First-principles data

r2SCAN with HSE06 band edges predicts that an As-site vacancy (V(As)) in Be2Si2As3P [C2] (multiplicity 4, Wyckoff letter c, fractional position 0.25, 0.26, 0.77) has a 0–0 transition energy for electron capture starting from charge state +1 of 0.83 eV, a relaxation energy E_rel (electron capture, initial charge +1) of 0.22 eV, a mean phonon energy ħω for electron capture at q = +1 of 36 meV, a S (Huang–Rhys, lower bound) for e⁻ capture at q = +1 of 6.2, a classical energy barrier to non-radiative electron capture by the defect in charge state +1 of 0.41 eV and a PL band maximum ħω_max for radiative capture of a CBM electron in charge state +1 of 0.61 eV. r2SCAN with HSE06 band edges gives F substituting for O (F(O)) in ZrGeO4 [I41/a] a zero-phonon energy for hole capture at a centre of charge -1 of 4.47 eV, a reorganization energy for hole capture by the q = -1 defect of 1.26 eV, an average phonon energy for hole capture in charge state -1 of 70 meV, a lower-bound estimate of the Huang–Rhys parameter S for hole trapping in charge state -1 of 18.0, a classical hole capture barrier (q = -1) of 2.05 eV and a peak photon energy emitted if hole capture by the -1 charge state is radiative of 3.21 eV. r2SCAN with HSE06 band edges predicts that a Sr-site vacancy (V(Sr)) in Sr3Ga3SbSi2O14 [P321] has a 0–0 transition energy for electron capture starting from charge state -1 of 3.51 eV, a relaxation energy E_rel (electron capture, initial charge -1) of 1.46 eV, a mean phonon energy ħω for electron capture at q = -1 of 55 meV, a S (Huang–Rhys, lower bound) for e⁻ capture at q = -1 of 26.4, a classical energy barrier to non-radiative electron capture by the defect in charge state -1 of 0.72 eV and a PL band maximum ħω_max for radiative capture of a CBM electron in charge state -1 of 2.05 eV. DFT-HSE06 gives Ni substituting for Si (Ni(Si)) in sinoite (Si2ON2) (remark: further charges may be stable) a zero-phonon energy for hole capture at a centre of charge -2 of 3.34 eV, a reorganization energy for hole capture by the q = -2 defect of 0.90 eV, an average phonon energy for hole capture in charge state -2 of 94 meV, a lower-bound estimate of the Huang–Rhys parameter S for hole trapping in charge state -2 of 9.6, a classical hole capture barrier (q = -2) of 1.65 eV and a peak photon energy emitted if hole capture by the -2 charge state is radiative of 2.44 eV. r2SCAN with HSE06 band edges gives a Mg self-interstitial (Mg(i)) in perovskite KMgF3 [Pm-3m] (remark: further charges may be stable) a zero-phonon energy for hole capture at a centre of charge +1 of 7.32 eV, a reorganization energy for hole capture by the q = +1 defect of 1.77 eV, an average phonon energy for hole capture in charge state +1 of 42 meV, a lower-bound estimate of the Huang–Rhys parameter S for hole trapping in charge state +1 of 41.9, a classical hole capture barrier (q = +1) of 4.36 eV and a peak photon energy emitted if hole capture by the +1 charge state is radiative of 5.55 eV. DD-RSH-CAM gives an O-site vacancy (V(O)) in R-Nb2O5 (Wyck. 4i, x/a = 0.15, y/b = 0, z/c = 0.51) (remark: further charges may be stable) a zero-phonon energy for hole capture at a centre of charge +1 of 4.13 eV, a reorganization energy for hole capture by the q = +1 defect of 0.70 eV, an average phonon energy for hole capture in charge state +1 of 106 meV, a lower-bound estimate of the Huang–Rhys parameter S for hole trapping in charge state +1 of 6.6, a classical hole capture barrier (q = +1) of 4.21 eV and a peak photon energy emitted if hole capture by the +1 charge state is radiative of 3.43 eV. DFT-HSE06 gives a C interstitial defect (C(i)) in polar orthorhombic HfO2 [Pca21] (remark: further charges may be stable) a zero-phonon energy for hole capture at a centre of charge +1 of 3.25 eV, a reorganization energy for hole capture by the q = +1 defect of 1.74 eV, an average phonon energy for hole capture in charge state +1 of 85 meV, a lower-bound estimate of the Huang–Rhys parameter S for hole trapping in charge state +1 of 20.6, a classical hole capture barrier (q = +1) of 0.32 eV and a peak photon energy emitted if hole capture by the +1 charge state is radiative of 1.50 eV. r2SCAN with HSE06 band edges gives a Mg antisite on the Ca site (Mg(Ca)) in CaMgP2O7 [P-1] a 0–0 transition energy for electron capture starting from charge state +1 of 5.90 eV, a relaxation energy E_rel (electron capture, initial charge +1) of 1.58 eV, a mean phonon energy ħω for electron capture at q = +1 of 84 meV, a S (Huang–Rhys, lower bound) for e⁻ capture at q = +1 of 18.9, a classical energy barrier to non-radiative electron capture by the defect in charge state +1 of 2.96 eV and a PL band maximum ħω_max for radiative capture of a CBM electron in charge state +1 of 4.33 eV.